Simulation summary

Q: What does r2SCAN give for NbMn2 (P6_3/mmc)?
A: The bulk modulus is 112 GPa.

Task: estimate the r2SCAN result for CaPd2Si (Pnma).
Answer: bulk modulus 109 GPa

Q: What does r2SCAN+rVV10 give for Sn4S5 (I4/m)?
A: The bulk modulus is 54 GPa.

Q: What does r2SCAN give for Ti2TaAlC2 (P6_3/mmc)?
A: The bulk modulus is 181 GPa.